Calculations on BaPa₂O₆ (space group Immm) with DD-r²SCANH with spin-orbit coupling yield a theoretical band gap of 4.5 eV.

With r2SCAN, we obtain for YNi₆B₄ (space group P6̄m2) a net magnetic moment of 0.0 μB per atom.

Calculations on YCo₂B₆ (space group Immm) with PBE yield a formation energy of -0.5 eV per atom.

Calculations on ordered Sr₀.₅Ca₀.₅Al₂O₄ (space group Imm2) with DD-r²SCANH with spin-orbit coupling yield an excess of the least direct gap over the band gap by DD-r2SCANH of 0.31 eV.

With an optimally tuned hybrid (PBE-based, with a spin-orbit correction), we obtain for alpha-Cs₂MoO₄ (space group Pnma) a theoretical excess of the least direct gap over the band gap, by the optimally tuned hybrid of 0.01 eV.

With r²SCAN+U, we obtain for CrWMo₂O₆ (space group R3) a formation energy of -1.9 eV per atom.

Calculations on CsAlCl₄ (space group I4̄) with r²SCAN+rVV10 yield a formation energy of -2.1 eV per atom.

With r2SCAN, we obtain for SrMg3GeN4 (space group Cm) a formation energy of -0.8 eV per atom.

Calculations on NiO2 (space group Pnnm) (no spin) with r²SCAN+U yield a density of 5.88 g/cm³ and a states at Fermi level of 0.107 per eV per atom.

Calculations on Ba3Ir2O9 (space group R-3m) with r2SCAN yield a largest atomic moment of 0.92 μB, a magnetisation of 0.00 T and a lead of parallel spins over the best other order of -139.1 meV per magnetic atom.

With PBE, we obtain for BeAl2O4 (space group P-4) a density of 3.54 g/cm³, an energy above competing phases of 141 meV/atom and a cohesive energy of 6.09 eV/atom. In experiments on BeAl2O4 (Pnma), the density is 3.76 g/cm³.

Calculations on Sc2Be2C2O (space group R-3m) with r2SCAN yield a volume of 10 Å³ per atom.